{"compound": "VTiCN", "space_group": "R3m", "method": "r2SCAN+rVV10", "mean density of states in a window of roughly ±0.2 eV centred on E_F [states/eV per atom]": 0.410, "average v_F [10⁵ m/s]": 4.393}
{"compound": "Mo4W5", "space_group": "P-3m1", "method": "rMS-RPBEl", "mean density of states in a window of roughly ±0.2 eV centred on E_F [states/eV per atom]": 0.503}
{"compound": "ZrNi3Si2", "space_group": "P6/mmm", "method": "HISS", "mean density of states in a window of roughly ±0.2 eV centred on E_F [states/eV per atom]": 0.205, "spin polarisation in the vicinity of the Fermi level [%]": 13.22, "highest spin moment of any atom [Bohr magnetons]": 0.473}
{"compound": "Sr2CuZnO4", "space_group": "P4/mmm", "system": "+2% biaxial strain in the (001) plane, other dimensions held", "method": "optB88-vdW", "mean density of states in a window of roughly ±0.2 eV centred on E_F [states/eV per atom]": 0.091}